Simulation summary

[r2SCAN] MgZn4CuO6 [#156]: net moment = 0.08 μB/atom
[PBEsol] CaCo2SnO6 [#155], at 9 GPa: change in volume = -4.109 %